DFT results

compound & space group & method & result & observed \\
\hline
RaLa3Sc4O11(OH) & Pm & r2SCAN & number of 5d electrons per lanthanum atom in filled states 1.2; centre of gravity of the occupied La 5d states with respect to the top of the valence band -2.18 eV; number of 4f electrons per lanthanum atom in filled states 0.2; centre of gravity of the occupied La 4f states with respect to the top of the valence band -1.36 eV; number of 3d electrons per scandium atom in filled states 1.2; centre of gravity of the occupied Sc 3d states with respect to the top of the valence band -2.20 eV & - \\
AmPd2 & Fd-3m & r2SCAN & Am 6d contribution to N(EF) in states per eV per Am atom 0.28; Am 5f contribution to N(EF) in states per eV per Am atom 1.00; Pd 4d contribution to N(EF) in states per eV per Pd atom 0.30 & - \\
Ti12SnBi3 & Pmmm & r2SCAN & total magnetic moment per atom 0.68 μ_B/atom & - \\
C2H6BaN4O5 & No. 14 & r²SCAN+rVV10 & bandgap pressure coefficient αP -14.7 meV/GPa; computed volume deformation potential of the band gap aV 0.44 eV; computed derivative of the smallest direct gap with respect to ln V 0.38 eV; bulk modulus of elasticity 30.2 GPa & - \\
CuZr3 & No. 63 & r2SCAN & imaginary part of the interband dielectric function at 3 eV 14; imaginary part of the interband dielectric function at 5 eV 9.2 & - \\
Ba2Au3Zn4Al & P-4m2 & r2SCAN & intraband plasma frequency 4.03 eV; square root of the mean-square Fermi velocity 5.33 ×10⁵ m/s; ρ0λ product 18.1 ×10⁻¹⁶ Ω m²; lowest plasma frequency ωp 2.75 eV; maximum plasma energy ħω_p 4.54 eV; product of resistivity and electron mean free path along the most favourable axis 14.4 ×10⁻¹⁶ Ω m² & - \\
InLi2NaCl6 & No. 146 & HSE06 & computed band-gap energy 5.12 eV & - \\
Zn6TiHf2 & No. 191 & r2SCAN & unsigned on-site spin magnetic moment (Ti, w/ SOC) 0.59 μ_B & - \\
SrLi2SiSe4 & No. 121 & r2SCAN & valence-band separation Ev1 − Ev2 0.38 eV & - \\
Ga2In2Ba3 & No. 12 & r2SCAN & imaginary part of the interband dielectric function at 3 eV 8.9; imaginary part of the interband dielectric function at 5 eV 4.7 & - \\
CaAu5Ga & I-4m2 & HSE06 & computed band-gap energy 0.00 eV & - \\
chalcopyrite ZnGeN2 & - & r2SCAN & Ge quadrupolar coupling constant CQ (absolute value) 6.82 MHz; highest Ge NQR frequency 1.14 MHz; zz component of the N electric-field-gradient tensor in its principal axis system 3.32 ×10²¹ V/m²; electric field gradient asymmetry η at the nitrogen nucleus 1; N quadrupolar coupling constant CQ (absolute value) 1.64 MHz; highest N NQR frequency 1.64 MHz & - \\
CsWBr6 & R3m & r²SCAN+U+rVV10 shifted to the HSE06 gap & refractive index n (λ → ∞) 2.22; clamped-ion dielectric permittivity ε(∞) 4.92; refractive index n (λ = 589 nm) 2.23; threshold energy for direct absorption of 1 per micrometer 1.24 eV; computed E_onset − Eg 0.21 eV; threshold energy for direct absorption of 10 per micrometer 1.27 eV & - \\
AlCuPdMg3Y3 & No. 174 & r2SCAN & volume-specific absorption cross-section σ_abs/V of a small sphere in H₂O (400–700 nm) 23 μm²/μm³; volume-specific absorption cross-section σ_abs/V of a small sphere in H₂O (700–1350 nm) 5.5 μm²/μm³ & - \\
TlGdZnS3 & Cmcm & r²SCAN+rVV10 shifted to the HSE06 gap & threshold energy for direct absorption of 1 per micrometer 3.22 eV; computed E_onset − Eg 0.06 eV; threshold energy for direct absorption of 10 per micrometer 3.85 eV; absorption coefficient at 589 nm from direct transitions 0.00 per μm; limiting efficiency of a 0.5-micrometre-thick solar cell based on the direct absorption spectrum 2.5 % & - \\
Sr2Pd4InAs3 & P-4m2 & r2SCAN & intraband plasma frequency 4.18 eV; square root of the mean-square Fermi velocity 5.06 ×10⁵ m/s; ρ0λ product 14.8 ×10⁻¹⁶ Ω m²; lowest plasma frequency ωp 3.31 eV; maximum plasma energy ħω_p 4.56 eV; product of resistivity and electron mean free path along the most favourable axis 12.5 ×10⁻¹⁶ Ω m² & - \\
InAuAg4 & No. 65 & r2SCAN & N(EF) 0.27 per eV per atom & - \\
Pd8Mg2P & No. 123 & r2SCAN & intraband plasma frequency 4.51 eV; square root of the mean-square Fermi velocity 5.32 ×10⁵ m/s; ρ0λ product 14.0 ×10⁻¹⁶ Ω m²; lowest plasma frequency ωp 4.37 eV; maximum plasma energy ħω_p 4.57 eV; product of resistivity and electron mean free path along the most favourable axis 13.8 ×10⁻¹⁶ Ω m² & - \\
InNi2La4Ge4 & No. 12 & r2SCAN & imaginary part of the interband dielectric function at 3 eV 15; imaginary part of the interband dielectric function at 5 eV 8.3 & - \\
Ir2MgSr2 & No. 71 & r2SCAN & zz component of the Sr electric-field-gradient tensor in its principal axis system -7.79 ×10²¹ V/m²; electric field gradient asymmetry η at the strontium nucleus 0.92; Sr quadrupolar coupling constant CQ (absolute value) 57.5 MHz; highest Sr NQR frequency 8.88 MHz; zz component of the Mg electric-field-gradient tensor in its principal axis system -3.01 ×10²¹ V/m²; electric field gradient asymmetry η at the magnesium nucleus 0.95 & - \\
Al6AuY2Ge4 & No. 166 & r2SCAN & volume 20.1 Å³ per atom & - \\
ZnNi5 & No. 189 & r2SCAN & reflectance (λ = 450 nm) 60 %; reflectance (λ = 550 nm) 64 %; reflectance (λ = 633 nm) 68 %; reflectance (λ = 650 nm) 69 % & - \\
Pu4AgO12 & No. 2 & r²SCAN+U & Ag local moment 0.05 μ_B & - \\
HfInAgS4 & No. 74 & r2SCAN & computed band-gap energy 1.00 eV & - \\
Ga4AgPt3Ba2 & No. 115 & r2SCAN & volume 21.5 Å³ per atom & - \\
RuAuSb6 & C2/m & r²SCAN+rVV10 & zz component of the Ru electric-field-gradient tensor in its principal axis system 2.23 ×10²¹ V/m²; electric field gradient asymmetry η at the ruthenium nucleus 0.43; Ru quadrupolar coupling constant CQ (absolute value) 24.8 MHz; highest Ru NQR frequency 7.19 MHz & - \\
Al3ZnMg & No. 11 & r2SCAN & Zn quadrupolar coupling constant CQ (absolute value) 5.36 MHz; highest Zn NQR frequency 1.46 MHz & - \\
SrSiO3 & Pna21 & r²SCAN shifted to the HSE06 gap & refractive index n (λ → ∞) 1.55; clamped-ion dielectric permittivity ε(∞) 2.39; refractive index n (λ = 589 nm) 1.56; long-wavelength Δn 0.027; Δn at 589 nm 0.028; Abbe no. 65 & SrSiO3 (monoclinic): refractive index 1.599 (at 589 nm, smaller of two listed indices) \\
RbBaCoH6 & F-43m & r2SCAN & number of 1s electrons per hydrogen atom in filled states 1.4; centre of gravity of the occupied H 1s states with respect to the top of the valence band -2.36 eV & - \\
In3MgCa6 & No. 11 & r2SCAN & ρλ figure of merit along the worst transport axis 83.7 ×10⁻¹⁶ Ω m² & - \\
adolfpateraite (KUO2(SO4)(OH)·H2O) & - & HSE06 & computed Eg (direct) 4.46 eV; computed Eg (with SOC) 4.16 eV; computed lowest direct bandgap including spin-orbit interaction 4.16 eV & - \\
Fe9Cu9S16 & No. 111 & r2SCAN & CIELAB lightness L* 75; a* (CIELAB colour) -5; b* 8; C* (CIELAB color) 9 & - \\